Calculated properties

| crystal | case | theory | remark | result |
|---|---|---|---|---|
| the aqueous equilibrium [GeCl(H2O)2]⁺ ⇌ [GeCl(OH)(H2O)] + H⁺ | - | r2SCAN-D4/SMD//B3LYP-D4 with 12 explicit outer waters | the same calculation in ωB97M-V/SMD missed its lab check; the method's mean absolute error on like measurements is 2.6 log units | acid dissociation constant (pKa) at 25 °C 0.1 |
| acid dissociation [Bi(C₆H₅O₇)(H₂O)₄] ⇌ [Bi(C₆H₄O₇)(H₂O)₃]⁻ + H₂O + H⁺ in aqueous solution | ligand, in any protonation state: citrate | ωB97M-V/SMD//B3LYP-D4 with no outer waters and a literature proton hydration energy | this method missed its lab check; the method's mean absolute error on like measurements is 4.1 log units | acid dissociation constant (pKa) at 25 °C 4.2; standard Gibbs free energy of reaction at 25 °C 23.9 kJ mol⁻¹ |
| aqueous deprotonation reaction [Sr(HSO₄)(H₂O)₇]⁺ → [Sr(SO₄)(H₂O)₇] + H⁺ | ligand, in any protonation state: sulfate | PBE0-D3(BJ)/SMD//B3LYP-D4 with no outer waters and a literature proton hydration energy | the same calculation in ωB97M-V/SMD missed its lab check; the method's mean absolute error on like measurements is 4.1 log units | acid dissociation constant (pKa) at 25 °C 2.9 |
| [Cr(C₅H₇O₂)(H₂O)₄]²⁺(aq) ⇌ [Cr(C₅H₇O₂)(OH)(H₂O)₃]⁺(aq) + H⁺(aq) | ligand, in any protonation state: acetylacetonate | r2SCAN-D4/SMD//B3LYP-D4 with no outer waters and a literature proton hydration energy | the same calculation in ωB97M-V/SMD missed its lab check; the method's mean absolute error on like measurements is 4.0 log units | acid dissociation constant (pKa) at 25 °C 0.2 |
| acid ionization [Pt(SO₄)(H₂O)₃](aq) ⇌ H⁺(aq) + [Pt(SO₄)(OH)(H₂O)₂]⁻(aq) | ligand, in any protonation state: sulfate | LC-ωPBE-D3(BJ)/SMD//B3LYP-D4 with no outer waters and a literature proton hydration energy | the same calculation in ωB97M-V/SMD missed its lab check; the method's mean absolute error on like measurements is 4.1 log units | acid dissociation constant (pKa) at 25 °C 4.2 |
| H⁺ release from [La(C₂HO₄)(H₂O)₇]²⁺ yielding [La(C₂O₄)(H₂O)₆]⁺ + H₂O in water | ligand, in any protonation state: oxalate | ωB97M-V/SMD//B3LYP-D4 with 12 explicit outer waters | this method missed its lab check; the method's mean absolute error on like measurements is 1.6 log units | acid dissociation constant (pKa) at 25 °C 0.2; standard Gibbs free energy of reaction at 25 °C 0.9 kJ mol⁻¹ |
| the aqueous equilibrium [Hg(C3H4N2)(H2O)5]²⁺ ⇌ [Hg(C3H4N2)(OH)(H2O)]⁺ + 3 H2O + H⁺ | ligand, in any protonation state: imidazole | DLPNO-CCSD(T)/CBS//B3LYP-D4 plus ωB97M-V/SMD solvation with no outer waters and a literature proton hydration energy | the same calculation in ωB97M-V/SMD missed its lab check; the method's mean absolute error on like measurements is 4.4 log units | acid dissociation constant (pKa) at 25 °C -8.3 |
| the aqueous equilibrium [Co(C2H7NO)(H2O)4]³⁺ ⇌ [Co(C2H6NO)(H2O)4]²⁺ + H⁺ | ligand, in any protonation state: ethanolamine | ωB97M-V/SMD//B3LYP-D4 with 12 explicit outer waters | this method missed its lab check; the method's mean absolute error on like measurements is 1.6 log units | acid dissociation constant (pKa) at 25 °C 2.4; standard Gibbs free energy of reaction at 25 °C 13.9 kJ mol⁻¹ |
| acid dissociation [Ca(C₅H₇O₂)(H₂O)₅]⁺(aq) ⇌ [Ca(C₅H₇O₂)(OH)(H₂O)₃](aq) + H₂O + H⁺(aq) | ligand, in any protonation state: acetylacetonate | PBE0-D3(BJ)/SMD//B3LYP-D4 with no outer waters and a literature proton hydration energy | the same calculation in ωB97M-V/SMD missed its lab check; the method's mean absolute error on like measurements is 4.1 log units | acid dissociation constant (pKa) at 25 °C 16.6 |
| aqueous deprotonation reaction [Au(C₂H₃N₃)(H₂O)]⁺ → [Au(C₂H₃N₃)(OH)] + H⁺ | ligand, in any protonation state: 1,2,4-triazole | r2SCAN-D4/SMD//B3LYP-D4 with 12 explicit outer waters | the same calculation in ωB97M-V/SMD missed its lab check; the method's mean absolute error on like measurements is 2.6 log units | acid dissociation constant (pKa) at 25 °C 2.8 |
| [Zn(C₂H₃N₃)₂(H₂O)₄]²⁺(aq) ⇌ [Zn(C₂H₂N₃)(C₂H₃N₃)(H₂O)₄]⁺(aq) + H⁺(aq) | ligand, in any protonation state: 1,2,4-triazole | PBE0-D3(BJ)/SMD//B3LYP-D4 with 12 explicit outer waters | the same calculation in ωB97M-V/SMD missed its lab check; the method's mean absolute error on like measurements is 2.2 log units | acid dissociation constant (pKa) at 25 °C 3.9 |
| dissociation of [Cr(C₂H₈NO)(OH)(H₂O)₄]³⁺ in water into [Cr(C₂H₆NO)(H₂O)₄]²⁺, H₂O and H⁺ | ligand, in any protonation state: ethanolamine | LC-ωPBE-D3(BJ)/SMD//B3LYP-D4 with no outer waters and a literature proton hydration energy | the same calculation in ωB97M-V/SMD missed its lab check; the method's mean absolute error on like measurements is 4.1 log units | acid dissociation constant (pKa) at 25 °C -2.3 |
| [Al(C₂H₄NO₂)(H₂O)₄]²⁺(aq) ⇌ [Al(C₂H₄NO₂)(OH)(H₂O)₃]⁺(aq) + H⁺(aq) | ligand, in any protonation state: glycinate | ωB97M-V/SMD//B3LYP-D4 with 12 explicit outer waters plus a DLPNO-CCSD(T) correction found without them | the same calculation in ωB97M-V/SMD missed its lab check; the method's mean absolute error on like measurements is 1.9 log units | acid dissociation constant (pKa) at 25 °C 4.0 |
| acid dissociation [Pd(C₂HO₄)(H₂O)₃]⁺(aq) ⇌ [Pd(C₂O₄)(H₂O)₂](aq) + H₂O + H⁺(aq) | ligand, in any protonation state: oxalate | ωB97M-V/SMD//B3LYP-D4 with 12 explicit outer waters | this method missed its lab check; the method's mean absolute error on like measurements is 1.6 log units | acid dissociation constant (pKa) at 25 °C -2.2; standard Gibbs free energy of reaction at 25 °C -12.6 kJ mol⁻¹ |
| aqueous deprotonation reaction [Cr(C₃H₂O₄)(H₂O)₄]⁺ → [Cr(C₃H₂O₄)(OH)(H₂O)₃] + H⁺ | ligand, in any protonation state: malonate | ωB97M-V/C-PCM//B3LYP-D4 with no outer waters and a literature proton hydration energy | the same calculation in ωB97M-V/SMD missed its lab check | acid dissociation constant (pKa) at 25 °C -2.1 |
| the aqueous equilibrium [WO(H2PO4)2(OH)2(H2O)] ⇌ [WO2(H2PO4)2(OH)(H2O)]⁻ + H⁺ | ligand, in any protonation state: phosphate | r2SCAN-D4/SMD//B3LYP-D4 with 12 explicit outer waters | the same calculation in ωB97M-V/SMD missed its lab check; the method's mean absolute error on like measurements is 2.6 log units | acid dissociation constant (pKa) at 25 °C 1.2 |
| H⁺ release from [Ce(H₃SiO₄)(H₂O)₇]³⁺ to form [Ce(H₃SiO₄)(OH)(H₂O)₆]²⁺ in aqueous solution | ligand, in any protonation state: silicate | PBE0-D3(BJ)/SMD//B3LYP-D4 with 12 explicit outer waters | the same calculation in ωB97M-V/SMD missed its lab check; the method's mean absolute error on like measurements is 2.2 log units | acid dissociation constant (pKa) at 25 °C -1.8 |
| [Mn(C₂H₇NO)(H₂O)₄]²⁺(aq) ⇌ [Mn(C₂H₇NO)(OH)(H₂O)₃]⁺(aq) + H⁺(aq) | ligand, in any protonation state: ethanolamine | r2SCAN-D4/SMD//B3LYP-D4 with no outer waters and a literature proton hydration energy | the same calculation in ωB97M-V/SMD missed its lab check; the method's mean absolute error on like measurements is 4.0 log units | acid dissociation constant (pKa) at 25 °C 10.4 |
| H⁺ release from [La(NH₂OH)(H₂O)₇]³⁺ to form [La(NH₂OH)(OH)(H₂O)₆]²⁺ in aqueous solution | ligand, in any protonation state: hydroxylamine | ωB97M-V/C-PCM//B3LYP-D4 with no outer waters and a literature proton hydration energy | the same calculation in ωB97M-V/SMD missed its lab check | acid dissociation constant (pKa) at 25 °C 3.0 |
| aqueous deprotonation reaction [Sn(C₆H₅O₂)(H₂O)₂]⁺ → [Sn(C₆H₄O₂)(H₂O)₂] + H⁺ | ligand, in any protonation state: catecholate | ωB97M-V/SMD//B3LYP-D4 with 12 explicit outer waters | this method missed its lab check; the method's mean absolute error on like measurements is 1.6 log units | acid dissociation constant (pKa) at 25 °C 1.9; standard Gibbs free energy of reaction at 25 °C 11.1 kJ mol⁻¹ |
| aqueous deprotonation reaction [Ru(NO₃)₂(H₂O)₄]⁺ → [Ru(NO₃)₂(OH)(H₂O)₃] + H⁺ | ligand, in any protonation state: nitrate | r2SCAN-D4/SMD//B3LYP-D4 with no outer waters and a literature proton hydration energy | the same calculation in ωB97M-V/SMD missed its lab check; the method's mean absolute error on like measurements is 4.0 log units | acid dissociation constant (pKa) at 25 °C -2.4 |
| the aqueous equilibrium [Sn(C2H3O2)(OH)3(H2O)2] ⇌ [Sn(C2H3O2)(OH)4(H2O)]⁻ + H⁺ | ligand, in any protonation state: acetate | LC-ωPBE-D3(BJ)/SMD//B3LYP-D4 with no outer waters and a literature proton hydration energy | the same calculation in ωB97M-V/SMD missed its lab check; the method's mean absolute error on like measurements is 4.1 log units | acid dissociation constant (pKa) at 25 °C 4.9 |
| the aqueous equilibrium [Hg(HSO4)(H2O)5]⁺ ⇌ [Hg(SO4)(H2O)5] + H⁺ | ligand, in any protonation state: sulfate | PBE0-D3(BJ)/SMD//B3LYP-D4 with 12 explicit outer waters | the same calculation in ωB97M-V/SMD missed its lab check; the method's mean absolute error on like measurements is 2.2 log units | acid dissociation constant (pKa) at 25 °C 0.2 |
| acid dissociation [Sn(C₃H₂O₄)(H₂O)₂] ⇌ [Sn(C₃H₂O₄)(OH)]⁻ + H₂O + H⁺ in aqueous solution | ligand, in any protonation state: malonate | DLPNO-CCSD(T)/CBS//B3LYP-D4 plus ωB97M-V/SMD solvation with no outer waters and a literature proton hydration energy | the same calculation in ωB97M-V/SMD missed its lab check; the method's mean absolute error on like measurements is 4.4 log units | acid dissociation constant (pKa) at 25 °C 2.6 |
| aqueous deprotonation reaction [Ag(C₂H₇NO)(H₂O)]⁺ → [Ag(C₂H₇NO)(OH)] + H⁺ | ligand, in any protonation state: ethanolamine | r2SCAN-D4/SMD//B3LYP-D4 with no outer waters and a literature proton hydration energy | the same calculation in ωB97M-V/SMD missed its lab check; the method's mean absolute error on like measurements is 4.0 log units | acid dissociation constant (pKa) at 25 °C 9.7 |
| the aqueous equilibrium [La(C2H6O7P2)(H2O)6]⁺ ⇌ [La(C2H5O7P2)(H2O)5] + H2O + H⁺ | ligand, in any protonation state: 1-hydroxyethane-1,1-diphosphonate | r2SCAN-D4/SMD//B3LYP-D4 with no outer waters and a literature proton hydration energy | the same calculation in ωB97M-V/SMD missed its lab check; the method's mean absolute error on like measurements is 4.0 log units | acid dissociation constant (pKa) at 25 °C 6.1 |
| the aqueous equilibrium [Sn(C6H5O7)(H2O)]⁻ ⇌ [Sn(C6H4O7)(H2O)]²⁻ + H⁺ | ligand, in any protonation state: citrate | ωB97M-V/SMD//B3LYP-D4 with 12 explicit outer waters plus a DLPNO-CCSD(T) correction found without them | the same calculation in ωB97M-V/SMD missed its lab check; the method's mean absolute error on like measurements is 1.9 log units | acid dissociation constant (pKa) at 25 °C 3.4 |
| acid dissociation [B(C₆H₆O₇)(OH)(H₂O)] ⇌ [B(C₆H₅O₇)(OH)]⁻ + H₂O + H⁺ in aqueous solution | ligand, in any protonation state: citrate | PBE0-D3(BJ)/SMD//B3LYP-D4 with no outer waters and a literature proton hydration energy | the same calculation in ωB97M-V/SMD missed its lab check; the method's mean absolute error on like measurements is 4.1 log units | acid dissociation constant (pKa) at 25 °C -3.3 |
| [Ti(C₆H₅O₂)(OH)(H₂O)₄]²⁺(aq) ⇌ [Ti(C₆H₄O₂)(OH)(H₂O)₄]⁺(aq) + H⁺(aq) | ligand, in any protonation state: catecholate | LC-ωPBE-D3(BJ)/SMD//B3LYP-D4 with no outer waters and a literature proton hydration energy | the same calculation in ωB97M-V/SMD missed its lab check; the method's mean absolute error on like measurements is 4.1 log units | acid dissociation constant (pKa) at 25 °C -1.7 |
| aqueous deprotonation reaction [Pt(CH₃N₅)(OH)(H₂O)₂]⁺ → [Pt(CH₂N₅)(OH)(H₂O)₂] + H⁺ | ligand, in any protonation state: 5-aminotetrazolate | r2SCAN-D4/SMD//B3LYP-D4 with 12 explicit outer waters | the same calculation in ωB97M-V/SMD missed its lab check; the method's mean absolute error on like measurements is 2.6 log units | acid dissociation constant (pKa) at 25 °C 2.1 |
| [Cr(HSO₄)(H₂O)₅]²⁺(aq) ⇌ [Cr(SO₄)(H₂O)₅]⁺(aq) + H⁺(aq) | ligand, in any protonation state: sulfate | ωB97M-V/SMD//B3LYP-D4 with no outer waters and a literature proton hydration energy | this method missed its lab check; the method's mean absolute error on like measurements is 4.1 log units | acid dissociation constant (pKa) at 25 °C -11.1; standard Gibbs free energy of reaction at 25 °C -63.6 kJ mol⁻¹ |
| the aqueous equilibrium [Hf(H3SiO4)(OH)(H2O)5]²⁺ ⇌ [Hf(H3SiO4)(OH)2(H2O)3]⁺ + H2O + H⁺ | ligand, in any protonation state: silicate | DLPNO-CCSD(T)/CBS//B3LYP-D4 plus ωB97M-V/SMD solvation with no outer waters and a literature proton hydration energy | the same calculation in ωB97M-V/SMD missed its lab check; the method's mean absolute error on like measurements is 4.4 log units | acid dissociation constant (pKa) at 25 °C -3.2 |